Computed values

La2Pd4CuZn3 in P-4m2
functional: DFT (r2SCAN)
average QTAIM atomic volume of La: 22.0 Å3
average QTAIM atomic volume of Pd: 21.5 Å3
average QTAIM atomic volume of Cu: 15.3 Å3
average QTAIM atomic volume of Zn: 14.9 Å3

Zr5Ti4Ir4 in I4/m
functional: DFT (r2SCAN)
average QTAIM atomic volume of Zr: 15.9 Å3
average QTAIM atomic volume of Ti: 11.5 Å3
average QTAIM atomic volume of Ir: 29.7 Å3

Sn2Al2Ca3 in Immm, no. 71
functional: DFT (r2SCAN)
average QTAIM atomic volume of Ca: 16.2 Å3
average QTAIM atomic volume of Al: 21.4 Å3
average QTAIM atomic volume of Sn: 50.4 Å3

ZnCuMg5 in P4/mmm, no. 123
functional: DFT (r2SCAN)
average QTAIM atomic volume of Mg: 8.5 Å3
average QTAIM atomic volume of Cu: 51.0 Å3
average QTAIM atomic volume of Zn: 44.1 Å3

Al2Cu5Mg in P4/mmm, no. 123
functional: DFT (r2SCAN)
average QTAIM atomic volume of Mg: 5.1 Å3
average QTAIM atomic volume of Cu: 15.9 Å3
average QTAIM atomic volume of Al: 9.4 Å3

Ga2RhTi in Cmcm, no. 63
functional: DFT (r2SCAN)
average QTAIM atomic volume of Ti: 11.3 Å3
average QTAIM atomic volume of Rh: 19.8 Å3
average QTAIM atomic volume of Ga: 15.1 Å3

RhCu2F6 in Pnnm, no. 58
functional: r2SCAN+U
average QTAIM atomic volume of Cu: 10.8 Å3
average QTAIM atomic volume of Rh: 12.4 Å3
average QTAIM atomic volume of F: 13.5 Å3

VTiB in Cmcm, no. 63
functional: DFT (r2SCAN)
average QTAIM atomic volume of Ti: 9.6 Å3
average QTAIM atomic volume of V: 15.3 Å3
average QTAIM atomic volume of B: 10.7 Å3

RbTlPtF6 in P312
functional: DFT (r2SCAN)
average QTAIM atomic volume of Rb: 28.5 Å3
average QTAIM atomic volume of Tl: 31.8 Å3
average QTAIM atomic volume of Pt: 12.4 Å3
average QTAIM atomic volume of F: 16.8 Å3

Pb6Te4O12Br4 in C2/m, no. 12
functional: DFT (r2SCAN)
average QTAIM atomic volume of Pb: 22.1 Å3
average QTAIM atomic volume of Te: 19.8 Å3
average QTAIM atomic volume of Br: 35.3 Å3
average QTAIM atomic volume of O: 14.2 Å3

RuP3O9 in C2/c, no. 15
functional: DFT (r2SCAN)
average QTAIM atomic volume of Ru: 12.0 Å3
average QTAIM atomic volume of P: 2.8 Å3
average QTAIM atomic volume of O: 15.4 Å3

Zr2Ga3 in Fdd2
functional: DFT (r2SCAN)
average QTAIM atomic volume of Zr: 16.0 Å3
average QTAIM atomic volume of Ga: 19.2 Å3

In5Ru6Ta in Cmmm, no. 65
functional: DFT (r2SCAN)
average QTAIM atomic volume of Ta: 13.2 Å3
average QTAIM atomic volume of Ru: 17.9 Å3
average QTAIM atomic volume of In: 14.8 Å3

Co2Na4K2O5 in P42/mnm, no. 136
functional: r2SCAN+U
average QTAIM atomic volume of K: 20.6 Å3
average QTAIM atomic volume of Na: 8.9 Å3
average QTAIM atomic volume of Co: 15.8 Å3
average QTAIM atomic volume of O: 19.1 Å3

C22H18O6 in C2, no. 5
functional: r2SCAN+rVV10
average QTAIM atomic volume of C: 9.5 Å3
average QTAIM atomic volume of H: 6.0 Å3
average QTAIM atomic volume of O: 15.8 Å3

C3H10Cl2N2 in P21/c, no. 14
functional: r2SCAN+rVV10
average QTAIM atomic volume of C: 8.7 Å3
average QTAIM atomic volume of H: 5.0 Å3
average QTAIM atomic volume of N: 10.4 Å3
average QTAIM atomic volume of Cl: 30.6 Å3

TaCa4N4 in P-1, no. 2
functional: DFT (r2SCAN)
average QTAIM atomic volume of Ca: 13.8 Å3
average QTAIM atomic volume of Ta: 13.0 Å3
average QTAIM atomic volume of N: 19.0 Å3

Au2Ag9La3 in Immm, no. 71
functional: DFT (r2SCAN)
average QTAIM atomic volume of La: 23.2 Å3
average QTAIM atomic volume of Ag: 21.2 Å3
average QTAIM atomic volume of Au: 24.3 Å3

CuPd2Mg3Y3 in P-62m, no. 189
functional: DFT (r2SCAN)
average QTAIM atomic volume of Y: 17.6 Å3
average QTAIM atomic volume of Mg: 8.7 Å3
average QTAIM atomic volume of Pd: 37.7 Å3
average QTAIM atomic volume of Cu: 39.1 Å3

MoW2Ta3 in P4/mmm, no. 123
functional: DFT (r2SCAN)
average QTAIM atomic volume of Ta: 14.9 Å3
average QTAIM atomic volume of W: 19.0 Å3
average QTAIM atomic volume of Mo: 17.6 Å3

Mg3K2Cl8 in C2/m, no. 12
functional: r2SCAN+rVV10
average QTAIM atomic volume of K: 20.9 Å3
average QTAIM atomic volume of Mg: 5.5 Å3
average QTAIM atomic volume of Cl: 32.7 Å3

Ba2SiS4 in Pnma
functional: r2SCAN+rVV10
average QTAIM atomic volume of Ba: 26.6 Å3
average QTAIM atomic volume of Si: 5.3 Å3
average QTAIM atomic volume of S: 30.7 Å3

IrFe2Sr3O9 in C2/m, no. 12
functional: r2SCAN+U
average QTAIM atomic volume of Sr: 15.6 Å3
average QTAIM atomic volume of Fe: 7.3 Å3
average QTAIM atomic volume of Ir: 10.3 Å3
average QTAIM atomic volume of O: 12.3 Å3

Zr3I2Br4 in P3m1, no. 156
functional: r2SCAN+rVV10
average QTAIM atomic volume of Zr: 17.3 Å3
average QTAIM atomic volume of I: 36.1 Å3
average QTAIM atomic volume of Br: 30.7 Å3